crystal; symmetry; system; theory; result; observed
Al2GaNi2; P3m1; -; PET-OMat-S (machine-learned potential); average volume per atom 13.8 Å³/atom; -
HfO9Pb3Ti2; Cmm2; -; SevenNet-0 (machine-learned potential); "G_VRH 38.97 GPa; VRH-averaged elastic modulus E 99.33 GPa; isotropic Poisson ratio (VRH) 0.274; polycrystalline longitudinal sound velocity 3.875 km s⁻¹; speed of sound (shear waves, polycrystal) 2.161 km s⁻¹; elastic Debye temperature θD 298.7 K"; -
AuPd; R-3m; -1.2% strain applied along the [1-100] axis; DFT (PBE); average volume per atom 16.7 Å³/atom; -
Ga2N5Sc2Y; R3m; -; DFT (PBEsol); enthalpy of formation -1.21 eV/atom; -
cubic O3SrTi; Pm-3m; +2.4% equibiaxial strain in (001); GW (G0W0 from PBE); calculated lowest direct bandgap 3.412 eV; unstrained O3SrTi (Pm-3m): smallest direct gap 3.74 eV (photoelectrolysis quantum efficiency)
Al2C4Ta3Zr3; P3m1; -; MACE-MPA-0 (machine-learned potential); enthalpy of formation -0.67 eV/atom; -
Au3CuSn4; P2/m; -3% uniaxial strain along [001]; DFT (r2SCAN); "lattice parameter along the a axis 5.491 Å; b-axis lattice constant 4.404 Å; unit-cell parameter c 7.196 Å; D_calc 10.78 g/cm³; average nearest-neighbor distance 2.747 Å; distance from tin to the closest atom in its first coordination shell 2.741 Å"; -
Ni2In2SnSb; P-4m2; -; RPBE; electronic DOS in a window of about ±0.2 eV centered on the Fermi energy 0.496 states/eV per atom; -
AsBInN; R3m; -; DFT (PBEsol); "lattice parameter along the a axis 3.455 Å; unit-cell parameter c 17.20 Å; D_calc 6.014 g/cm³; average nearest-neighbor distance 1.834 Å"; -
Co3INSn2; R3m; -; DFT (PBEsol); "electronic DOS in a window of about ±0.2 eV centered on the Fermi energy 0.576 states/eV per atom; electron spin polarization in an energy window around EF 19.79 %; largest single-site spin moment (m_max) 0.324 μB"; -
Cu3Au-type Ni3Pt; -; -; DFT (PBEsol); bulk modulus B0 236 GPa; -
CaRh2; Fd-3m; at 10 GPa; DFT (PBEsol); average volume per atom 16.2 Å³/atom; -
MoVP2Br2; P-6m2; -; DFT-LDA; electronic DOS in a window of about ±0.2 eV centered on the Fermi energy 1.296 states/eV per atom; -
IIn; -; freestanding sheet; DFT-LDA; hole effective mass mh* harmonically averaged over directions 0.225 m₀; -
InBSb2; R3m; at 3 GPa; PET-OMAD-S (machine-learned potential); average volume per atom 23.9 Å³/atom; -
NbP; P63/mmc; -; DFT (r2SCAN); "D_calc 6.340 g/cm³; average nearest-neighbor distance 2.509 Å; lattice parameter along the a axis 3.520 Å; unit-cell parameter c 12.09 Å; P-site bond length averaged over the 6 nearest neighbours 2.534 Å"; NbP (α): density 6.4 g/cm³ (X-ray)